DFT results

## K2TlMoCl8 (P2/m, No. 10)
r2SCAN+U+rVV10 results
magnetic moment per atom: 0.00 μB/atom

## Nb4AuC2Sb (P-6m2)
DFT (r2SCAN) results
4d orbital population per Nb atom (occupied states): 4.1
occupied Nb 4d band center relative to the Fermi level: -3.25 eV
5d orbital population per Au atom (occupied states): 9.5
occupied Au 5d band center relative to the Fermi level: -4.64 eV
2p orbital population per C atom (occupied states): 3.2
occupied C 2p band center relative to the Fermi level: -4.58 eV